Computed values

Li3NbO4 (space group Imm2) by BLYP -> conduction-band effective mass 0.70 m_e
Zr₂Sn₂PtS₁₀ (zirconium tin platinum sulfide) (space group #164) by r2SCAN+D3(BJ) -> conduction-band effective mass 0.68 m_e
CdBiSbF₈ (space group #8) by HSE06+D3(BJ) -> conduction-band effective mass 1.07 m_e
half-Heusler HfIrSb (space group #216) by DFT (PBEsol) -> conduction-band effective mass 0.20 m_e
CsK2Ac3Te6 (space group C2/m) by HISS+SOC (remark: doubtful) -> conduction-band effective mass 0.47 m_e
GaAl₂N₂As (space group #4) by AM05 -> conduction-band effective mass 0.19 m_e
SnSi2P3 (space group P1) by r2SCAN+rVV10 (remark: doubtful) -> conduction-band effective mass 0.29 m_e
BaMgPO₄F (space group #15) by DFT-LDA -> conduction-band effective mass 0.45 m_e
TiGe3C4 (space group P3m1) by rSCAN -> conduction-band effective mass 0.63 m_e
Rb2Sn2PSb (space group P3m1) by MS2 (remark: doubtful: the gap is so narrow that the bands may be inverted) -> conduction-band effective mass 0.18 m_e
ordered Na₀.₇₅Li₀.₂₅HTe (space group #1) by EV93 -> conduction-band effective mass 0.65 m_e
Rb₅NaO₂Te (space group #123) by r2SCAN meta-GGA -> conduction-band effective mass 0.43 m_e
Ti₂N₂O (space group #139) by WC (remark: doubtful) -> conduction-band effective mass 0.23 m_e
Ge9Si5 (space group R3m) by DFT-LDA -> conduction-band effective mass 0.25 m_e
Hg₃Se₂Te (space group #5) by r2SCAN meta-GGA -> conduction-band effective mass 0.60 m_e
YGa₂AlN₄ (yttrium gallium aluminum nitride) (space group #82) by r2SCAN+rVV10 -> conduction-band effective mass 0.26 m_e
Pb₃CdS₄ (lead cadmium sulfide) (space group #166) by r2SCAN meta-GGA (remark: doubtful) -> conduction-band effective mass 0.28 m_e
Ba₂CN₂BrCl (space group #8) by DFT-LDA -> conduction-band effective mass 0.44 m_e
ScIn₂BN₄ (space group #12) by r2SCAN meta-GGA -> conduction-band effective mass 0.15 m_e
NaMoGa₂F₆ (sodium molybdenum gallium fluoride) (space group #225) by r2SCAN meta-GGA -> conduction-band effective mass 0.53 m_e
MgSc₂Se₂Te₂ (space group #1) by r2SCAN meta-GGA -> conduction-band effective mass 1.39 m_e
HfSiGe2O8 (space group Cmmm) by DFT-LDA -> conduction-band effective mass 0.35 m_e
KAlS₂ (potassium aluminum sulfide) (space group #119) by revTPSS -> conduction-band effective mass 0.42 m_e
Ba₂HgP₂ (barium mercury phosphide) (space group #139) by BLYP -> conduction-band effective mass 0.35 m_e
CsKGa2S4 (space group I422) by r2SCAN meta-GGA -> conduction-band effective mass 0.46 m_e
ordered YTe₀.₂₅Se₀.₇₅At (space group #8) by r2SCAN+D3(BJ) (remark: doubtful) -> conduction-band effective mass 1.02 m_e
ordered Mg₀.₆Zn₀.₄O (space group #166) by r2SCAN meta-GGA -> conduction-band effective mass 0.32 m_e
ordered CsSnBr₂.₅Cl₀.₅ (space group #26) by DFT (PBEsol) -> conduction-band effective mass 0.71 m_e
RbCdSbCl₆ (space group #149) by OFR2 (remark: doubtful) -> conduction-band effective mass 1.15 m_e
Ca₂CdSO₆ (space group #148) by r2SCAN+D3(BJ) -> conduction-band effective mass 0.48 m_e
Ga₅AlP₄As₂ (space group #156) by r2SCAN meta-GGA -> conduction-band effective mass 0.25 m_e
Cs₂ThAu₂Se₄ (cesium thorium gold selenide) (space group #12) by r2SCAN meta-GGA -> conduction-band effective mass 0.30 m_e